First-principles data

When tetragonal HfZrO₄ (P4̄m2, #115) (ε_[001] = -1%, uniaxial) is calculated with PBE (remark: doubtful), the lowest optical phonon at the zone centre (negative if imaginary) is 76.98 cm⁻¹.
We ran PET-OMAD-S (machine-learned potential) on hexagonal BaAlSi (P6̄m2, #187) ((0001) in-plane biaxial strain of -0.5%) and found that its lowest optical phonon at the zone centre (negative if imaginary) is 96.76 cm⁻¹.
We ran PBE+D3(BJ) on TaMoS2Se2 (P-6m2) (+2.4% biaxial strain in the (0001) plane) and found that its lowest optical phonon at the zone centre (negative if imaginary) is 23.21 cm⁻¹.
When tetragonal CdZn₃O₄ (P4̄m2, #115) is calculated with PET-OMat-S (machine-learned potential), the lowest optical phonon at the zone centre (negative if imaginary) is 66.25 cm⁻¹.
We ran PET-MAD-S 1.6 (machine-learned potential) on hexagonal HfZr (P6̄m2, #187) ((0001) in-plane biaxial strain of +3%) and found that its lowest optical phonon at the zone centre (negative if imaginary) is 94.60 cm⁻¹.
When ZrNi7Si8 (Cmmm) is calculated with PET-OMat-S (machine-learned potential), the lowest optical phonon at the zone centre (negative if imaginary) is -106.5 cm⁻¹.
When trigonal Al₃P₂As (P3m1, #156) is calculated with PET-OMAD-S (machine-learned potential), the lowest optical phonon at the zone centre (negative if imaginary) is 50.50 cm⁻¹.
When orthorhombic WMo₂Si₆ (C222, #21) is calculated with PBEsol, the lowest optical phonon at the zone centre (negative if imaginary) is 169.8 cm⁻¹.
We ran PBEsol on hexagonal InScO₃ (P6₃/mmc, #194) and found that its lowest optical phonon at the zone centre (negative if imaginary) is 69.31 cm⁻¹.
When orthorhombic BaLaAl₈ (Cmmm, #65) is calculated with PET-OMAD-S (machine-learned potential), the lowest optical phonon at the zone centre (negative if imaginary) is 57.49 cm⁻¹.
We ran PET-OMat-S (machine-learned potential) on trigonal AgCuRu (P3m1, #156) and found that its lowest optical phonon at the zone centre (negative if imaginary) is 74.81 cm⁻¹.
We ran r2SCAN on trigonal Pb₂MgSe₂Te (P3̄m1, #164) (ε_[0001] = +2.4%, uniaxial) and found that its lowest optical phonon at the zone centre (negative if imaginary) is 38.32 cm⁻¹.